Computed values

crystal  space group  system  method  result
CoPt₇  Fm3̄m, No. 225  under biaxial strain of -2% in the (001) plane  DFT (PBEsol)  crystallographic density D_x 20.62 g/cc; mean NN distance 2.687 angstrom; distance from platinum to the closest atom in its first coordination shell 2.687 angstrom; maximum first-shell bond length around platinum 2.748 angstrom; strain perpendicular to the (001) plane 2.399 %
Pd₇In  I4/mmm, No. 139  under uniaxial strain of -1.5% in the [001] direction  GFN1-xTB (tight binding)  volume per atom 16 Å³/atom